{"formula": "KRbCdCl2Br2", "sg": "Cmcm", "xc": "DFT (PBEsol)", "energy of mixing from Rb2CdCl2Br2 and K2CdCl2Br2 in the I4/mmm structure [meV/atom]": 1.104}